DFT results

MgMnH2F6 (space group P4/mnc) / PBE0 / highest magnetic moment on any atom: 4.11 Bohr magnetons / saturation magnetisation μ_0M_s: 0.00 T / energy gain of the FM state over the most stable alternative spin configuration: 0.0 meV per magnetic atom
InMgSm(30-31) surface (space group P-62m) / r2SCAN meta-GGA / surface energy per unit area: 1.2 J/m^2
Au2MgY (space group Fm-3m) / DFT (PBE) / mass per unit volume: 10.05 g/cm³ / decomposition energy ΔEd (compound minus competing phases): -35 meV atom⁻¹ / crystal binding energy relative to isolated atoms: 3.74 eV per atom / total DOS at the Fermi energy: 0.53 per eV per atom
NbBaNa3O5 (space group C2/m) / r2SCAN+rVV10 / heat of formation: -2.5 eV per atom
magnesium hexafluorozirconate (space group R-3) / r2SCAN+rVV10 / mass per unit volume: 3.48 g/cm³ / decomposition energy ΔEd (compound minus competing phases): 18 meV atom⁻¹
Li2BaMg2Si2 (space group R-3m) / DFT (PBE) / mass per unit volume: 2.70 g/cm³ / decomposition energy ΔEd (compound minus competing phases): -4 meV atom⁻¹ / crystal binding energy relative to isolated atoms: 2.78 eV per atom / total DOS at the Fermi energy: 0.12 per eV per atom
Li3TlSnSe4 (space group P2) / r2SCAN meta-GGA / heat of formation: -0.9 eV per atom
tetradymite Bi2Te2S / r2SCAN+rVV10 / net spin moment: 0.0 μB/atom
Fe3Mn3TiP4 (space group P-6m2) / r2SCAN meta-GGA / average volume per atom: 12 Å^3/atom
Lu2AgH2 (space group I4/mmm) / r2SCAN+D3 / net spin moment: 0.0 μB/atom
FeNi5 (space group P6322) / r2SCAN meta-GGA / heat of formation: -0.1 eV per atom
Na4LiAu3O4 (space group Fmm2) / r2SCAN meta-GGA / calculated band gap: 2.2 eV
LuBaF5 (space group C2/c) / r2SCAN meta-GGA / calculated band gap: 6.3 eV
YO2H2F (space group P21/m) / DD-r2SCANH with spin-orbit coupling / calculated band gap: 8.6 eV
Pt2RbTe2 (space group I4/mmm), spin-unpolarized / r2SCAN meta-GGA / average volume per atom: 28 Å^3/atom
MnNiIr2 (space group P4/mmm) / r2SCAN meta-GGA / mass per unit volume: 15.97 g/cm³ / decomposition energy ΔEd (compound minus competing phases): 72 meV atom⁻¹ / crystal binding energy relative to isolated atoms: 5.71 eV per atom / total DOS at the Fermi energy: 1.11 per eV per atom
CrVSCl3 (space group C2/c) / r2SCAN+U+rVV10 / heat of formation: -1.2 eV per atom
LaTiO3 (space group R-3c) / r2SCAN+U / net spin moment: 0.0 μB/atom; vs experiment: LaTiO3 (phase not stated): saturation moment per atom = 0.0014 μB (4.2 K, weak ferromagnet)
Ag2Mg4La3 (space group P-62m) / DFT (PBE) / net spin moment: 0.0 μB/atom
Cu2CoMnS4 (space group I-42m) / r2SCAN meta-GGA / average volume per atom: 18 Å^3/atom
IrAg2Li2O4 (space group P42/m) / r2SCAN meta-GGA / average volume per atom: 12 Å^3/atom
OsLaSr2O6 (space group P-1) / r2SCAN meta-GGA / net spin moment: 0.0 μB/atom
AlVNb2 (space group P42/mmc), spin-unpolarized / r2SCAN meta-GGA / average volume per atom: 16 Å^3/atom
CdXe2Br2 (space group R-3m) / r2SCAN+D4 / mass per unit volume: 4.47 g/cm³ / decomposition energy ΔEd (compound minus competing phases): 17 meV atom⁻¹
RbBr3 (space group I4/mcm), gap: HSE06, wavelength: 589, thickness: 500 / r2SCAN+rVV10 with independent particles and HSE06's gap, at long wavelengths / static refractive index in the independent-particle approximation: 2.24 / IPA birefringence Δn(0) in the static limit: 0.882
AcTlCs2I6 (space group Fm-3m) / HSEsol / calculated band gap: 3.8 eV
MnBaO2Cl (space group Cmcm) / r2SCAN+U / mass per unit volume: 4.17 g/cm³
Rb4CrO(CO3)2(HCO3) (space group Pm) / r2SCAN+U / energy gain of the FM state over the most stable alternative spin configuration: -132 meV per magnetic atom
P4TeS4 (space group P-1) / r2SCAN+D4 / average volume per atom: 26 Å^3/atom
RuNiBaAs2 (space group P4/nmm) / r2SCAN meta-GGA / calculated band gap: 0.0 eV
infinite-layer FeSrO2 / r2SCAN meta-GGA / heat of formation: -2.2 eV per atom
barium fluoride (space group P4/nmm), compare: structure / LDA against the same structure / total energy in the local density approximation minus that of the lower structure in the attempt's report: 54 meV atom⁻¹